DFT results

## (2×1) Si(100) with H on every dimer atom, one each, etch step (*Si)2(*SiH)SnF + HF(g) + H2O(g) → (*Si)(*SiH)SnF2 + *SiH + H2O(g) (HF breaking the Sn-Si back bond, with H2O as the proton's relay; Sn in place of the reacting Si atom), lateral cell area of 1.18 nm²
transition-state theory on RPBE//r²SCAN+rVV10 results
remark: r2SCAN+rVV10 missed its lab check on barriers
log10 of the rate constant of crossing the barrier in s⁻¹ (from the adsorbed state, 25 °C): -15.6
log10 of the rate constant of crossing the barrier in s⁻¹ (from the adsorbed state, 250 °C): -3.8
log10 of the rate constant of crossing the barrier in s⁻¹ (from the adsorbed state, 600 °C): 2.5